CaNiO₂ (No. 123) was studied in DFT-r2SCAN, where its conduction-band effective mass equals 1.05 mₑ.
Ta2MoS2Se4 (P3m1) was studied in vdW-DF2, where its atomic volume equals 23.9 Å³ per atom.